DFT results

Compound & System & Functional & Remark & Log10 of the rate of crossing the barrier in s⁻¹ (from the gas at 1 Torr, per free site, 100 °C) & Log10 of the rate of crossing the barrier in s⁻¹ (from the gas at 1 Torr, per free site, 200 °C) & Log10 of the rate of crossing the barrier in s⁻¹ (from the gas at 1 Torr, per free site, 300 °C) & Log10 of the rate of crossing the barrier in s⁻¹ (from the gas at 1 Torr, per free site, 400 °C) & Log10 of the rate constant of crossing the barrier in s⁻¹ (from the adsorbed state, 100 °C) & Log10 of the rate constant of crossing the barrier in s⁻¹ (from the adsorbed state, 200 °C) \\
\hline
amorphous InGaZnO4 with 6.9 OH per nm² & reaction O-SnBr3* + H2O → O-SnBr2(OH)* + HBr (co-reactant's ligand exchange; following O-H* + SnBr4 → O-SnBr3* + HBr; the grafted Sn is bonded to two O of the surface), 1.16 nm² cell & transition-state theory on rev-vdW-DF2//r²SCAN+rVV10 & r2SCAN+rVV10 missed its lab check on barriers; a lower path may exist; one patch of a glass that a learned potential made; the barrier may be largely the molecule's release from another site; the products lie above the transition state; the saddle may be that of another motion & -7.0 & -4.9 & -3.5 & -2.5 & -6.6 & -2.2 \\